First-principles data

Crystal, Symmetry, Case, Method, Calculated smallest valence-to-conduction band gap at the same k-point [eV]
HfSiC2, P63mc, +1% biaxial strain in the (0001) plane, HSE06@PBE, 1.941